Simulation summary

Calculations on the reaction Ta-O-H* + Hf(NMe2)4 → Ta-O-Hf(NMe2)3* + HNMe2 (next cycle's ligand exchange; following O-H* + TaCl5 → O-TaCl4* + HCl and then O-TaCl4* + H2O → O-TaCl3(OH)* + HCl and then O-TaCl3(OH)* + H2O → O-TaCl2(OH)2* + HCl and then O-TaCl2(OH)2* + H2O → O-TaCl(OH)3* + HCl and then O-TaCl(OH)3* + H2O → O-Ta(OH)4* + HCl; the grafted Ta is bonded to one O and one OH of the surface) on OH-terminated α-cristobalite SiO2(101), 4.9 single SiOH/nm² (1.63 nm² cell) with rev-vdW-DF2//r²SCAN+rVV10 (remark: not checked against measurements) yield an overall reaction energy, from separated reactants to separated products of -1.54 eV, a reaction energy to the adsorbed product state, referenced to the separated reactants, before desorption of -2.23 eV and a desorption energy of the gas-phase product of 0.70 eV.
With PBE0-D3(BJ) on r²SCAN+rVV10 geometries, we obtain for the reaction Si-O + HCl → Si-Cl + H-O of one molecule with one Si-O bond in organosilicate glass (SiCOH) with two methyl groups to three Si (modelled as Si27C18O45H54) (at one 1.64 Å bond picked for a low product, with the attacked Si bonded to 3 O and 1 C, and the leaving O to 2 Si at an angle of 140° to the bond) (remark: the same calculation in r2SCAN+rVV10 missed its lab check on reaction energies; the glass is a bond-switching model) an energy change on reaction, starting from the free gas and the gas-free glass (negative when favoured) of -0.23 eV.
Calculations on the elementary step CH3CO* + * → CH3* + CO* on Ir(111) with optB88-vdW//rev-vdW-DF2 (remark: not checked against measurements) yield an energy of reaction with all species adsorbed separately of -0.51 eV.
Calculations on the reaction B-O + H2 → B-H + H-O of one molecule with one B-O bond in BPSG (Si28B6P4O75 model, Si:B:P = 14:3:2) (at one 1.35 Å bond picked as typical, with the attacked B bonded to 3 O, and the leaving O to 1 B and 1 Si at an angle of 142° to the bond) with PBE0-D3(BJ) on r²SCAN+rVV10 geometries (remark: the same calculation in r2SCAN+rVV10 missed its lab check on reaction energies; the glass is a bond-switching model) yield an energy change on reaction, starting from the free gas and the gas-free glass (negative when favoured) of 0.88 eV.
Calculations on the surface reaction SiH3F_ads → SiH3_ads + F_ads on single-crystal Mo(110) with rev-vdW-DF2 (remark: not checked against measurements) yield an energy of reaction with all species adsorbed separately of 0.19 eV.
With RPBE//rev-vdW-DF2, we obtain for isomerization of the cyclic adsorbate cyclo[C(CC)CCCCHCH]* to ring-opened CCHCHC(CC)CC* on Ru(10-11) (remark: not checked against measurements) an energy of reaction with all species adsorbed separately of -0.79 eV.
Calculations on the surface reaction chain-C6(ads) → CCCC(ads) + C2(ads) on the Al-terminated (100) surface of RuAl (chain-C6: a chain of bare carbon atoms) with RPBE//rev-vdW-DF2 (remark: not checked against measurements) yield an energy of reaction with all species adsorbed separately of 0.61 eV.
Calculations on the reaction [C4H10O3P]H* + Hf(NMe2)4 → [C4H10O3P]Hf(NMe2)3* + HNMe2 (Hf(NMe2)4 = tetrakis(dimethylamido)hafnium) at a full inhibitor layer of butylphosphonic acid (bound by BuPO3H2 → PC4H10O3* + ½ H2; 5.4 per nm²), less one molecule per cell, on bare W(110) (1.48 nm² cell) with r²SCAN+rVV10 (remark: not checked against measurements; a chelated product may be lower; a product has no bond to the surface, and might desorb; the reference layer relaxed to a lower form) yield a reaction energy before product desorption, relative to the separated reactants of 0.49 eV.
With optB88-vdW//rev-vdW-DF2, we obtain for Co(CH2CHCH2)(CO)2* → Co(CH2CHCH2)(CO)* + CO* on Co/Si-terminated CoSi(100) (remark: this method puts whole depositions too far uphill) an energy of reaction with all species adsorbed separately of -0.57 eV.
Calculations on HCO* ⟶ CH* + O* at the Al-terminated (110) facet of γ-phase TiAl with optB88-vdW//rev-vdW-DF2 (remark: not checked against measurements) yield an energy of reaction with all species adsorbed separately of -2.16 eV.
With r²SCAN+rVV10, we obtain for the reaction SiH4(g) → SiH3* + H* (dissociative adsorption) at the two atoms of one dimer (bare Ge and bare Ge) on otherwise Cl-covered Ge(001)-2×1 (2.56 nm² cell) (remark: not checked against measurements) a reaction energy relative to the separated reactants of -1.76 eV.
With RPBE//rev-vdW-DF2, we obtain for the reaction SiH* → H* + Si* on Mo/Si-terminated tetragonal MoSi2(110) (remark: not checked against measurements) an energy of reaction with all species adsorbed separately of 0.06 eV.